DFT results

r2SCAN meta-GGA gives diffusion of the Ti self-interstitial along the coincidence interface of C54 TiSi2(001) with Ru(0001) (matched at 1:3 surface cells, rotated by 29.9°, Ru strained by 2% and 1.4%, with a the shortest axis and c the longest) (remark: this method missed its lab check; an idealized interface; metastable, as the host can rebuild around the defect; the defect's lowest form includes an antisite, and might come apart) a defect segregation energy with respect to bulk TiSi₂ (negative = bound) of -0.38 eV.
DFT (PBEsol) predicts that diffusion of the interstitial B along the (101) twin boundary in C54 TiSi2 (with a the shortest axis and c the longest) (remark: not checked against measurements) has a defect segregation energy with respect to bulk TiSi₂ (negative = bound) of 0.20 eV.